Simulation summary

When monoclinic wolframite ScNbO4 is calculated with PBEsol, the unit-cell edge length a is 4.805 Å, the cell parameter along the b axis is 5.656 Å, the unit-cell parameter c is 5.068 Å, the density ρ is 4.869 g cm⁻³, the mean nearest-neighbour distance is 1.938 Å and the β (conventional cell) is 91.12 °.
When AuCuSn2 [#58] is calculated with PBE, the unit-cell edge length a is 5.344 Å, the cell parameter along the b axis is 7.390 Å, the unit-cell parameter c is 4.385 Å, the density ρ is 9.549 g cm⁻³, the mean nearest-neighbour distance is 2.723 Å and the shortest interatomic distance is 2.672 Å.
When the N_O defect (site 2 of 4) in SrPbTi2O6 [#25] (16.7% N doping) is calculated with r²SCAN, the unit-cell edge length a is 3.780 Å, the cell parameter along the b axis is 9.621 Å, the unit-cell parameter c is 3.817 Å, the average distance from the dopant site to its 2 nearest neighbors is 2.062 Å and the relative change in volume per atom is 12.06 %.
Measurements on CdGa2Se4 (I-4) find a = 5.7 Å (thiogallate type (defect chalcopyrite)). When defect chalcopyrite CdGa2Se4 is calculated with PBEsol, the unit-cell edge length a is 5.724 Å and the unit-cell parameter c is 10.83 Å.
When Mg3Zn5S8 [#6] is calculated with r²SCAN, the unit-cell edge length a is 6.719 Å, the cell parameter along the b axis is 3.872 Å and the unit-cell parameter c is 12.70 Å.
Measurements on MgTiO3 (R-3) find a density of 3.89 g/cm³. When MgTiO3 [#12] is calculated with PBE, the unit-cell edge length a is 12.60 Å, the cell parameter along the b axis is 3.054 Å, the unit-cell parameter c is 6.144 Å, the density ρ is 3.502 g cm⁻³, the mean nearest-neighbour distance is 1.904 Å and the β (conventional cell) is 105.4 °.
We ran PBEsol on TiIrSi2 [#26] and found that its unit-cell edge length a is 3.824 Å, its cell parameter along the b axis is 4.642 Å, its unit-cell parameter c is 6.282 Å, its density ρ is 8.824 g cm⁻³, its mean nearest-neighbour distance is 2.393 Å and its shortest interatomic distance is 2.388 Å.
When Ga2Al3PSb4 [#160] is calculated with r²SCAN, the unit-cell edge length a is 4.259 Å, the unit-cell parameter c is 52.20 Å, the density ρ is 4.486 g cm⁻³, the mean nearest-neighbour distance is 2.571 Å and the shortest interatomic distance is 2.377 Å.
When Br substituting for S (next to 2 Mo and 1 Zr) in ZrMoS4 [Pmma] (6.25% Br) is calculated with PBE+D3(BJ), the unit-cell edge length a is 11.97 Å, the cell parameter along the b axis is 3.326 Å, the unit-cell parameter c is 5.855 Å, the average distance from the dopant site to its 3 nearest neighbors is 2.674 Å and the relative change in volume per atom is 1.949 %.
When the In_Hg defect in CdHgTe2 [#156] (sublattice concentration 1/9) is calculated with LDA, the unit-cell edge length a is 4.581 Å, the unit-cell parameter c is 7.412 Å, the average distance from the dopant site to its 4 nearest neighbors is 2.824 Å and the relative change in volume per atom is 0.745 %.
We ran PBE on the I_S defect (site 2 of 2) in Cd4S3Te [#38] (8.33% I doping) and found that its unit-cell edge length a is 4.375 Å, its cell parameter along the b axis is 8.713 Å, its unit-cell parameter c is 12.37 Å, its average distance from the dopant site to its 4 nearest neighbors is 3.070 Å and its relative change in volume per atom is 3.594 %.
We ran r²SCAN+D3(BJ) on WMoSe2Te2 [#156] and found that its unit-cell edge length a is 3.415 Å and its unit-cell parameter c is 13.60 Å.